Calculated properties

Ba3NiRu2Ir3As6 [F222] by r2SCAN => length of lattice vector a 5.819 Å, lattice constant b 12.76 Å, c 17.25 Å, calculated density 8.810 g/cm^3, ⟨dNN⟩ 2.621 Å, average distance between As and its 4 nearest neighbours 2.427 Å
InSn3 [I4/mmm], (100) slab, slab thickness = 4.7 Å by HISS (remark: doubtful) => WF 4.60 eV
ZrTi6N7 [R-3m], F substituting for N (site 1 of 4), 14.3% F substitution by PBEsol => doped-site bond distance d_avg, averaged over the 6 nearest neighbours 2.516 Å, relative change in volume per atom 12.59 %
Cs2GeI4 [I4/mmm] by HSEsol => calculated band-gap energy 1.44 eV
TeO3 [R-3c], (10-10) surface, 7.2 Å film by HSE06 => calculated direct band gap 2.412 eV
BaCaCdSb2 [Cmc21], neutral Ba monovacancy, cell size N_atoms = 30 by PBEsol => calculated maximum gap around the Fermi energy 0.215 eV, calculated HOMO-LUMO energy gap ΔEHL 0.000 eV
Rh, Co substitutional, substitution level 1/27 by r²SCAN+rVV10 => density of states N(E) averaged over approximately EF ± 0.4 eV 1.312 states/eV per atom, electron spin polarization in an energy window around EF 4.85 %, net spin magnetisation per cell 3.463 μB, max. atomic spin moment ms 2.184 μB
Fe4Ir, (110) film, about 9 Å thick ({310} on the underlying cubic axes), with Ru for the outermost Fe by HSE06 => calculated band-gap energy 0.00 eV
LaRhPdIn2 [P4/nmm] by BLYP => calculated band-gap energy 0.00 eV
Ag4Cu [P4/mmm], (101) surface, 8.4 Å film by HSE06 => density of states N(E) averaged over approximately EF ± 0.2 eV 0.271 states/eV per atom
Mo2Si3C5 [Imm2], (010) surface, 7.6 Å film by MS1 => calculated band-gap energy 0.00 eV
Pt2NiAl3 [R3m], Ga substituting for Al (site 1 of 3), 1 in 12 by HLE17 => density of states N(E) averaged over approximately EF ± 0.4 eV 0.448 states/eV per atom
EuFe2P2 [I4/mmm], (101) surface, 3.5 Å film by PBEsol => total magnetic moment per atom 2.07 Bohr magnetons per atom
SrMg2PtGa [I4mm] by PBEsol => ΔHf -0.54 eV atom⁻¹
ZrIrP [Pnma], B substituting for P, substitution level 1/8 by PBEsol => substitution energy 1.41 eV
Y2LuScO6 [P21/c], (010) slab, slab thickness = 10.9 Å by HSE06 => valence band maximum below the vacuum level 6.37 eV
D022 VAl3 [I4/mmm], Rh substituting for V, 1 in 9 by r²SCAN+SOC (remark: doubtful: it includes the strain energy of another functional's geometry) => substitution energy -0.45 eV
Zr2Ir3PtSi4 [C222] by optB88-vdW => density of states N(E) averaged over approximately EF ± 0.4 eV 0.389 states/eV per atom
AuCoS2 [P2/c], Hg substituting for Au, substitution level 1/8 by HSE06 => substitution energy 0.71 eV
Zr3Ta2Ti3Si8 [Pm], neutral Ta monovacancy (site 2 of 2), relative to the pure elements, supercell of 32 atoms by r²SCAN+D3(BJ) => ΔEf 2.50 eV
RhPt2Cu8 [C2/m], (001) slab, slab thickness = 11.1 Å by r²SCAN+rVV10 => WF 4.71 eV
Ru3Pt2Ag [Cm] by r2SCAN => length of lattice vector a 14.34 Å, lattice constant b 2.723 Å, c 4.779 Å, calculated density 15.11 g/cm^3, ⟨dNN⟩ 2.635 Å, β (conventional cell) 109.3 deg
CsRb3Sc4S8 [R3m] by r²SCAN+rVV10 => mean atomic volume 24.5 Å³/atom
MgCdZnS3 [P63mc], (10-10) surface, 6.9 Å film by HSE06 => calculated direct band gap 1.298 eV
Hf6GaSb2 [P-62m], (10-10) slab, slab thickness = 19.4 Å by r²SCAN+D3(BJ)-ATM => density of states N(E) averaged over approximately EF ± 0.2 eV 0.658 states/eV per atom
UB2 [P6/mmm], neutral C interstitial defect, 36-atom cell, U-rich growth conditions by r2SCAN => ΔEf 3.07 eV
TiNi2Si3 [I4/mmm] by r²SCAN+rVV10 => density of states N(E) averaged over approximately EF ± 0.4 eV 0.432 states/eV per atom
Ba2Ga2Al2Se5S3 [P1] by PBEsol => GH 17.27 GPa, Young's modulus E in the Hill approximation 43.84 GPa, ω_max(Γ) of the simulation cell 446.4 cm^-1, mixing energy relative to BaGaAlS4 and BaGaAlSe4 in the P4/nbm structure 5.494 meV/atom, Poisson's ratio from the Hill-averaged bulk and shear moduli 0.269, longitudinal sound velocity vl (polycrystalline) 3.593 km s⁻¹
ScS3 [P21/m] by r²SCAN+D3(BJ) => length of lattice vector a 3.510 Å, lattice constant b 3.525 Å, c 11.35 Å, calculated density 3.379 g/cm^3, ⟨dNN⟩ 2.548 Å, average distance between S and its 5 nearest neighbours 2.578 Å
MnAu3 [P63/mmc], (0001) surface, 9.4 Å film by HSE06 (remark: not the ground state; doubtful) => density of states N(E) averaged over approximately EF ± 0.2 eV 0.373 states/eV per atom, electron spin polarization in an energy window around EF 5.12 %
LuBiO4 [C2/c], (010) slab, slab thickness = 5.5 Å by r²SCAN+D4 => electron affinity 5.81 eV
cubic perovskite BaSnO3, Rh substituting for Sn, substitution level 1/8 by rev-vdW-DF2 => net spin magnetisation per cell 1 μB, max. atomic spin moment ms 0.560 μB